Formula, Symmetry, Case, Functional, Remark, Result, experiment
Nb4CrFeB4, P4/m, -, r²SCAN, -, density of electronic states g(E) within roughly 0.2 eV on either side of the Fermi level 0.321 states/eV per atom; spin polarization ratio near the Fermi energy 0.99 %; maximum site-projected spin moment 2.204 μB, -
ordered Ta0.2Nb0.8W, P4/mmm, -, LAK, -, density of electronic states g(E) within roughly 0.2 eV on either side of the Fermi level 0.695 states/eV per atom, -
Ag8Sn, I4/mmm, -, PBEsol, doubtful, density of electronic states g(E) within roughly 0.2 eV on either side of the Fermi level 0.233 states/eV per atom, -
UPt, Cmcm, biaxially strained by +1.2% in the (001) plane, LDA, -, density of electronic states g(E) within roughly 0.2 eV on either side of the Fermi level 2.492 states/eV per atom; avg. Fermi velocity vF 1.230 10⁵ m/s; spin polarization ratio near the Fermi energy 16.00 %, -
UCo2Ge2, I4/mmm, biaxially strained by +1.6% in the (001) plane, PBEsol+SOC, "doubtful: the cells may be in different spin or electronic states, so their differences needn't come from the stated change", density of electronic states g(E) within roughly 0.2 eV on either side of the Fermi level 1.439 states/eV per atom; maximum site-projected spin moment 1.131 μB; largest orbital moment magnitude on any atom 1.904 μB, -
TaPd, P4/nmm, +1% axial strain in the [100] direction, MS-PBEl, -, density of electronic states g(E) within roughly 0.2 eV on either side of the Fermi level 0.508 states/eV per atom; avg. Fermi velocity vF 4.741 10⁵ m/s; strain energy 0.587 meV per atom; uniaxial normal stress (compression negative) 1.105 GPa, -
VRuFe2, P4/mmm, -, revTPSS, doubtful, density of electronic states g(E) within roughly 0.2 eV on either side of the Fermi level 0.920 states/eV per atom; avg. Fermi velocity vF 3.823 10⁵ m/s; spin polarization ratio near the Fermi energy -24.89 %; maximum site-projected spin moment 1.509 μB, -
FeS (iron(II) sulfide), P-6m2, at a pressure of 6 GPa, r²SCAN, not the ground state, density of electronic states g(E) within roughly 0.2 eV on either side of the Fermi level 0.603 states/eV per atom; avg. Fermi velocity vF 2.541 10⁵ m/s; spin polarization ratio near the Fermi energy -10.45 %; maximum site-projected spin moment 3.418 μB, "FeS (hexagonal) at ambient pressure: ordered moment 4 μB (for Fe, neutron diffraction)"
EuAuZn2Ge, I4mm, -, HSE06, doubtful, density of electronic states g(E) within roughly 0.2 eV on either side of the Fermi level 0.275 states/eV per atom, -
Hf5TaNbC3, P3m1, -, HSE06, -, density of electronic states g(E) within roughly 0.2 eV on either side of the Fermi level 0.356 states/eV per atom, -
Ti5In3, Cmmm, -, r²SCAN+SOC, -, density of electronic states g(E) within roughly 0.2 eV on either side of the Fermi level 1.098 states/eV per atom, -
AuInTeSe, P4mm, -, LDA, -, density of electronic states g(E) within roughly 0.2 eV on either side of the Fermi level 0.425 states/eV per atom, -